DFT results

When La2Mg4NiPt (Amm2) is calculated with r2SCAN, the electrons per atom (filled shells, La 5d) is 2.7, the band centre from the Fermi level (filled shells, La 5d) is -1.89 eV, the electrons per atom (filled shells, La 4f) is 0.2, the band centre from the Fermi level (filled shells, La 4f) is -1.41 eV, the electrons per atom (filled shells, Ni 3d) is 9.0 and the band centre from the Fermi level (filled shells, Ni 3d) is -1.58 eV.